Sc$_3$Sn$_4$Si (space group No. 174) by OFR2 => theoretical band gap 0.00 eV
Mg$_2$Pd$_2$Ga$_3$(001) surface (space group No. 12), 6.2 Å thick film by HSE06 => theoretical band gap 0.00 eV